{"compound": "Hf2ZrSe6", "space_group": "C2/m", "method": "PET-MAD-S 1.6+D3(BJ) (machine-learned potential)", "volume [Å³ per atom]": 25.2}
{"compound": "Si3GeSn2", "space_group": "I-4m2", "system": "(100) surface, 4.1 Å film, hydrogen-capped", "method": "GGA-PBEsol", "distance between the film's outermost nuclei other than H [Å]": 2.263, "shortest distance between two atoms other than H [Å]": 2.386}